Computed values

| compound | space group | functional | lowest zone-center optical phonon frequency (negative if imaginary) [cm-1] |
|---|---|---|---|
| CdHgZnTe3 | Imm2 | MACE-MPA-0 (machine-learned potential) | 27.32 |